Simulation summary

H6HfPb (space group C2/m, No. 12) by LDA -> cell volume per atom 8.2 Å3/atom
In6Ga2Te7S (space group Amm2) by PBE -> cell volume per atom 31.7 Å3/atom
Al8TaTi3 (space group Imm2, No. 44) by PET-OMat-S (machine-learned potential) -> cell volume per atom 16.0 Å3/atom
Sr2TiNbO6 (space group P4/mmm) by MACE-MPA-0 (machine-learned potential) -> cell volume per atom 13.0 Å3/atom